* Ba₃Hf₂O₇ (I4/mmm, tetragonal): HSE06, with r2SCAN's spin-orbit correction calculated band gap in the photodiode 5.14 eV
* Sc8ZrN6 (R-3), (2-1-16) surface: DFT (r2SCAN) surface energy 1.39 J/m²